Calculated properties

compound  symmetry  case  theory  result  measured
Sr4Fe4O11  P4/mmm  -  r2SCAN+U  density ρ 5.34 g/cm³; energy relative to competing phases 17 meV/atom  -
LiC6Br  P-6  -  r2SCAN+rVV10  density ρ 2.38 g/cm³; cohesive energy per atom 6.56 eV/atom; electronic density of states at the Fermi level N(EF) 0.004 per eV per atom  -
Cu2ZnTcO6  P1  -  r2SCAN  density ρ 4.50 g/cm³; energy relative to competing phases 163 meV/atom; cohesive energy per atom 4.34 eV/atom  -
Cs2GeSi  P-42m  -  r2SCAN  density ρ 2.92 g/cm³; energy relative to competing phases 228 meV/atom; cohesive energy per atom 2.49 eV/atom  -
CaNiAs  P-6m2  -  r2SCAN  density ρ 4.98 g/cm³; energy relative to competing phases -18 meV/atom; cohesive energy per atom 4.11 eV/atom; electronic density of states at the Fermi level N(EF) 0.56 per eV per atom  -
Pb2PtI6  C2/m  -  r2SCAN+rVV10  density ρ 6.75 g/cm³; energy relative to competing phases 11 meV/atom; cohesive energy per atom 2.87 eV/atom  -
RbY2SbS5  C2/m  -  r2SCAN+rVV10  density ρ 3.75 g/cm³; cohesive energy per atom 4.77 eV/atom  -
ScZn2Sn  P4/mmm  -  r2SCAN  density ρ 6.70 g/cm³; energy relative to competing phases 13 meV/atom; cohesive energy per atom 2.94 eV/atom; electronic density of states at the Fermi level N(EF) 0.27 per eV per atom  -
BaSn(SO4)2  P-3  no spin  PBE  density ρ 3.66 g/cm³; cohesive energy per atom 4.77 eV/atom  -
CdGaAlTe4  I-4  -  r2SCAN  density ρ 5.17 g/cm³; energy relative to competing phases 2 meV/atom; cohesive energy per atom 2.90 eV/atom  -
Li4Fe3TiO8  C2/m  -  r2SCAN+U  density ρ 4.18 g/cm³; energy relative to competing phases 44 meV/atom  -
PbCl2  P3  -  r2SCAN+rVV10  density ρ 5.64 g/cm³; energy relative to competing phases 53 meV/atom; cohesive energy per atom 3.32 eV/atom  PbCl2 (Pnma): cohesive energy 2.74 eV per atom (heats of formation); PbCl2 (cotunnite, Pnma): density 5.8 g/cm³ (specific gravity)
SrLaV2O6  Fm-3m  -  r2SCAN  density ρ 6.09 g/cm³; energy relative to competing phases 1 meV/atom; cohesive energy per atom 6.38 eV/atom; electronic density of states at the Fermi level N(EF) 0.31 per eV per atom  -
ScNi4B2  P42/mnm  -  r2SCAN  density ρ 7.00 g/cm³; energy relative to competing phases 30 meV/atom; cohesive energy per atom 5.48 eV/atom; electronic density of states at the Fermi level N(EF) 0.45 per eV per atom  -
HgP2  P-3m1  -  r2SCAN+D4  density ρ 6.29 g/cm³; energy relative to competing phases 41 meV/atom  -
Mg2OsH6  Fm-3m  -  r2SCAN  density ρ 5.55 g/cm³; energy relative to competing phases -122 meV/atom; cohesive energy per atom 3.24 eV/atom  -
LiAlSeBr2  C2221  -  r2SCAN  density ρ 3.25 g/cm³; energy relative to competing phases 4 meV/atom; cohesive energy per atom 3.45 eV/atom  -
KPd5As3  Cmcm  -  r2SCAN  density ρ 7.84 g/cm³; energy relative to competing phases -19 meV/atom; cohesive energy per atom 3.81 eV/atom; electronic density of states at the Fermi level N(EF) 0.44 per eV per atom  -
ThMnCo4  P-6m2  -  r2SCAN  density ρ 9.83 g/cm³; cohesive energy per atom 4.77 eV/atom; electronic density of states at the Fermi level N(EF) 0.78 per eV per atom  -
TiVP  Pnma  -  r2SCAN  density ρ 5.34 g/cm³; energy relative to competing phases -149 meV/atom; cohesive energy per atom 5.43 eV/atom; electronic density of states at the Fermi level N(EF) 0.43 per eV per atom  -
CsAgF3 perovskite  -  -  PBE  density ρ 5.21 g/cm³; energy relative to competing phases -36 meV/atom; cohesive energy per atom 3.21 eV/atom; electronic density of states at the Fermi level N(EF) 0.22 per eV per atom  -
Cs2RuCl4F2  I4/mmm  -  r2SCAN+rVV10  density ρ 3.72 g/cm³; energy relative to competing phases 13 meV/atom; cohesive energy per atom 3.65 eV/atom  -
B2CN2  P3m1  -  r2SCAN+rVV10  density ρ 2.34 g/cm³; energy relative to competing phases 2 meV/atom; cohesive energy per atom 7.11 eV/atom  -
NaAlSBr2  Ima2  -  r2SCAN  density ρ 2.87 g/cm³; cohesive energy per atom 3.49 eV/atom  -